Simulation summary

Crystal  System  Theory  Bader charge on the reacting W atom in the transition state [e]  Bader charge on the reacting O atom in the transition state [e]  Bader charge on the reacting Mo atom in the transition state [e]  Bader charge on the reacting N atom in the transition state [e]
pristine W(110)  reaction [C5H7O2]* + Mo(NtBu)2(NMe2)2 → NMe2* + [C5H7O2]Mo(NtBu)2(NMe2)* (Mo(NtBu)2(NMe2)2 = bis(tert-butylimido)bis(dimethylamido)molybdenum) at a full inhibitor layer of acetylacetone (enol) (bound by Hacac → C5H7O2* + ½ H2; 2.7 per nm²), 1.48 nm² supercell  r2SCAN+rVV10  0.13  -1.17  2.26  -1.15